{"formula": "tetragonal SrMgPdSi2", "sg": "I-4m2", "xc": "DFT-PBEsol", "stiffness matrix element C33 [GPa]": 158.8, "stiffness matrix element C44 [GPa]": 59.12, "ħω_p (directional average) [eV]": 4.372, "ωp (basal plane) [eV]": 4.392, "Drude plasma energy ħω_p along the c axis [eV]": 4.331, "direction-averaged resistivity scaling figure of merit (ρ0λ) [10⁻¹⁶ Ω m²]": 17.79}